Calculated properties

Q: What does r²SCAN give for a Ga atom (bonded to 4 O; to 5 O without the defect; 2.02 Å from the defect) at an O vacancy holding one H (charge +1; as H on metal; the missing O was bonded to 1 In, 1 Ga and 2 Zn; nearest metals Ga at 2.0 Å, Zn at 2.2 Å, Zn at 2.4 Å, In at 3.0 Å and Ga at 3.1 Å) in amorphous InGaZnO$_{4}$ (remark: not checked against measurements; a learned potential made the glass; without the cell's charged background, about 0.2 eV higher per unit of positive charge; with the core hole its sign may differ)?
A: The ΔE$_{B}$(Ga 1s, initial state) with respect to the pristine-film Ga average is 0.19 eV and the initial-state Ga 1s core-level shift (CLS) from the same atom's binding energy in the pristine structure is 0.30 eV.

Task: estimate the r²SCAN result for a Ga atom (bonded to 5 O; 2.69 Å from the defect) at interstitial H (charge +1; as a hydroxyl; nearest metals Ga at 2.3 Å, Ga at 2.4 Å, Ga at 2.5 Å, Ga at 2.7 Å and Ga at 3.1 Å) in amorphous Ga$_{2}$O$_{3}$ (remark: not checked against measurements; a learned potential made the glass; without the cell's charged background, about 0.2 eV higher per unit of positive charge; with the core hole its sign may differ).
Answer: ΔE$_{B}$(Ga 1s, initial state) with respect to the pristine-film Ga average 0.16 eV and initial-state Ga 1s core-level shift (CLS) from the same atom's binding energy in the pristine structure 0.07 eV